Computed values

| compound | system | functional | remark | result |
|---|---|---|---|---|
| amorphous Ga-Zn oxide (Ga:Zn = 1:1) | Ga atom (neighbours O at 1.82, 1.84 and 1.87 Å; nearest metal Ga at 2.54 Å; 1.95 Å from the defect) with the most spin in its sphere at an O vacancy holding one H (charge 0; as H on metal; the missing O was bonded to 3 Ga; nearest metals Ga at 1.6 Å, Ga at 2.0 Å, Ga at 2.1 Å, Zn at 3.2 Å and Zn at 3.3 Å) | HSE06 on r2SCAN geometries | a learned potential made the glass; it may ionize in a larger cell; this form is never the stable one in HSE06 | N_s↑ − N_s↓ in the atom's PAW sphere 0.088 electrons; l = 1 projected spin population in the atom's PAW augmentation sphere 0.102 electrons; net spin of d character in the atom's projector augmented-wave sphere 0.015 electrons |
| glassy GeSe2 | reaction Se-Se + H2 → Se-H + H-Se of one molecule with one Se-Se bond, chosen typical bond 2.34 Å, attacked Se 1×Se + 1×Ge, leaving Se 1×Se + 1×Ge at 102° to the bond | r2SCAN+rVV10 | this method missed its lab check on reaction energies; a learned potential made the glass | energy of the product minus that of the free molecule plus the empty glass 0.15 eV |
| a free-standing (100) film of 7 cation layers cut from rock salt (Fm-3m) MgO | 3×3 cell, bare, doped with 1 Be for Mg per 79 Å² cell, dopants in the outermost cation layer | PBEsol on r2SCAN+rVV10 geometries | the same calculation in r2SCAN+rVV10 missed its lab check | E_seg of Be from mid-film, negative = favorable -0.160 eV per Be |
| CH3CH(CH3)OH(ads) → CH3CH(CH3)O(ads) + H(ads) on Ru(0001) at a CH3 precoverage of 5.9 nm⁻² | slab cell with a surface area of 1.02 nm² | RPBE//rev-vdW-DF2 | the reactant is unbound in this method, so this means little | activation barrier relative to the adsorbed reactant 0.70 eV |